amorphous InGaZnO4 of low density (5.24 g/cm³), O atom (bonded to 1 In and 2 Ga at 1.86 to 2.12 Å), defect-free, quenched sample 8; HSE06 on r2SCAN geometries (remark: such values missed their lab check; a learned potential made the glass); quadrupole coupling C_Q of ¹⁷O: 5.54 MHz